{"formula": "Cs4PdSn4", "sg": "#15", "xc": "DFT-r2SCAN", "formation energy [eV/atom]": -0.4}
{"formula": "B8Ta5V7", "sg": "#38", "xc": "DFT-r2SCAN", "formation energy [eV/atom]": -0.8}
{"formula": "In3SbSe3", "sg": "#160", "xc": "optB86b-vdW", "formation energy [eV/atom]": -0.3}
{"formula": "Ba3CoO3I2", "sg": "P-6m2", "xc": "r²SCAN+U", "formation energy [eV/atom]": -2.3}